PBE+D3(BJ) predicts that HfZrBr4Cl4 in P2 has a formation enthalpy of -1.79 eV/atom.
DFT (PBE) predicts that the (100) surface plane of orthorhombic PdNi in #59 (6.7 Å film) has a workfunction of 4.52 eV.
PBEsol+D3+SOC predicts that a two-dimensional crystal of trigonal CdSiS3 in #156 (1 layer) (remark: doubtful) has a workfunction of 4.98 eV.
In experiments on CuGaSSe (I-42d), the optical gap is 1.92 eV (absorption). DFT (PBE) predicts that monoclinic CuGaSSe in #9 has a calculated bandgap of 0.35 eV.